When hexagonal Sc3Mg3PdPt2 in P-62m is calculated with PBEsol + spin-orbit coupling, the ρa(300 K) is 190 micro-ohm cm and the electrical resistivity along the c axis at 300 K is 68 micro-ohm cm. When monoclinic TiS3 (titanium trisulfide) in P2_1/m (T = 600 K) is calculated with r²SCAN+rVV10, the κ_lat is 3.9 W/m·K, the isotopically pure κph is 3.9 W/m·K, the κ_lat (grain size 100 nm) is 3.1 W/m·K, the thermal diffusivity due to phonons is 1.8 mm²/s, the CV per unit volume is 2.15 MJ/(m³ K) and the heat-capacity-weighted anharmonic phonon linewidth as a percentage of frequency is 5.9. We ran HSE06 + spin-orbit coupling on negative charge carriers (e⁻) in moganite (silica) and found that its thermoelectric power (TEP) at 600 K with doping of 1e+18 per cubic centimetre is -493 uV/K, its thermoelectric power (TEP) at 600 K with doping of 1e+19 per cubic centimetre is -298 uV/K and its thermoelectric power (TEP) at 600 K with doping of 1e+20 per cubic centimetre is -124 uV/K. When orthorhombic MgGaON in Pca2_1 is calculated with DFT-r2SCAN (remark: signs depend on the cell's orientation), the electronic term of the EO tensor element r33 is 0.13 pm/V, the electronic term of the EO tensor element r13 is 0.05 pm/V, the electronic term of the EO tensor element r23 is 0.08 pm/V, the electronic term of the EO tensor element r51 is 0.05 pm/V and the electronic term of the EO tensor element r42 is 0.07 pm/V. We ran DFT-r2SCAN on orthorhombic CuScSnS4 in Imma and found that its √⟨u²⟩ per Cartesian component for Cu at 0 K is 0.052 Å, its √⟨u²⟩ per Cartesian component for Sc at 0 K is 0.049 Å, its √⟨u²⟩ per Cartesian component for Sn at 0 K is 0.038 Å and its √⟨u²⟩ per Cartesian component for S at 0 K is 0.050 Å. We ran r²SCAN + spin-orbit coupling on valence-band holes in MgAgAs-type TmAuSn (remark: The undoped crystal's own electrons and holes change the coefficient by 10 μV/K or more up to 10²⁰ per cm³ at 300 K, up to 10²⁰ at 600 K and up to 10²⁰ at 900 K, and the second set's often at heavier doping and lower temperature too. Those values, of which some even have their sign reversed, hang on the overlap, and on giving electrons and holes the same relaxation time. r2SCAN can close a real gap. In the DFT code and without spin-orbit coupling, HSE06 gives these bands a gap of 0.19 eV) and found that its thermoelectric power (TEP) at 900 K with doping of 1e+18 per cubic centimetre is -39 uV/K, its thermoelectric power (TEP) at 900 K with doping of 1e+19 per cubic centimetre is -35 uV/K, its thermoelectric power (TEP) at 900 K with doping of 1e+20 per cubic centimetre is 12 uV/K and its thermoelectric power (TEP) at 900 K with doping of 1e+21 per cubic centimetre is 69 uV/K. We ran r²SCAN+rVV10 and r²SCAN on monoclinic ordered ZnSnSb1.5P0.5 in C2 and found that its Fröhlich coupling constant α for holes is 0.066, its polaronic binding energy of a hole is 1.8 meV and its average longitudinal optical (LO) phonon energy is 27 meV. When TbGa6 in P4/nbm is calculated with DFT-r2SCAN (remark: has imaginary modes), the largest imaginary phonon frequency is -24 1/cm and the ω_max is 266 1/cm.